Simulation summary

B3LYP-D4/C-PCM gives the aqueous species ZrF3–NHZr(OH)3 (before any attack on the bond shown by the dash) a Zr–N distance to the leaving group of 2.007 angstrom.
PBEsol gives a 6-atom Ag cluster on Cu(111) (lowest form found, unreacted with the surface) (remark: the same calculation in r2SCAN+rVV10 missed its lab check; a larger cell may hold a lower, longer shape) a −E_form per atom of the adsorbed cluster, relative to isolated adatoms (positive = stable) of 0.24 eV, a ΔE for detaching one adatom to infinite separation on the surface of 0.40 eV, a formation energy per metal atom (reference: bulk metal) of 0.23 eV, an average binding energy per atom of the supported cluster, free-atom reference (positive = bound) of 2.86 eV, an E_4 + E_2 − EN (adsorbed clusters, N the total number of atoms) of 0.65 eV and an E_3 + E_3 − EN (adsorbed clusters, N the total number of atoms) of 0.75 eV.